| Crystal | Symmetry | System | Theory | Remark | Result |
|---|---|---|---|---|---|
| CoCl2 | - | sheet | r2SCAN meta-GGA | - | lowest zone-center optical phonon frequency (negative if imaginary) 158.8 cm^-1 |
| ZnCdTe$_{2}$ (zinc cadmium telluride) | P-4m2 | - | DFT (PBEsol) | - | theoretical density 5.854 g/cc; average nearest-neighbour interatomic distance 2.678 angstrom; lattice parameter a 4.415 angstrom; unit-cell parameter c 6.302 angstrom; average distance from the Cd site to its 4 nearest neighbors 2.785 angstrom |
| Sn3S5Se | Cm | - | HSE06@PBE | doubtful: the k-points may have missed a band edge, or a crossing of bands | calculated minimum direct energy gap 1.797 eV |
| β-La | - | - | DFT-LDA | - | near-Fermi-level density of states (DOS, window half-width ≈ 0.2 eV) 1.796 states/eV per atom; mean magnitude of the group velocity on the Fermi surface 4.642 10⁵ m/s |